{"formula": "amorphous InGaZnO4 of low density (5.24 g/cm³)", "case": "24 Ga atoms, defect-free, quenched sample 5", "xc": "r²SCAN", "remark": "not checked against measurements; a learned potential made the glass", "atom-to-atom spread (1σ) of the initial-state Ga 1s shift [eV]": 0.30, "min. Ga 1s ΔEB (initial state, vs. mean) [eV]": -0.80, "most positive initial-state Ga 1s chemical shift from the average binding energy of these gallium atoms [eV]": 0.46}